DFT results

With HSE06+D3(BJ), we obtain for ZnYPS (space group R-3m) (remark: without LO-TO splitting) a highest phonon wavenumber at q = 0 (without LO–TO splitting) of 327 cm^-1.

With PET-OMat-S (machine-learned potential), we obtain for AlIn₆N₇ (space group R3m) a C44 of 51.40 GPa, a VRH Poisson's ratio of 0.298, a Vickers hardness (empirical model) of 8.874 GPa, a vL (polycrystal) of 5.690 km s⁻¹, a transverse wave speed cT in a polycrystalline solid of 3.051 km s⁻¹ and a Debye temperature from elastic wave velocities of 408.7 K.

With r²SCAN, we obtain for NiVSrAs₂ (space group I-4m2) (remark: without LO-TO splitting) a highest phonon wavenumber at q = 0 (without LO–TO splitting) of 317 cm^-1.

Calculations on Hf₃S₅Se (space group Cm) with r2SCAN+D3(BJ) (remark: doubtful) yield a conduction-band effective mass of 0.60 m0.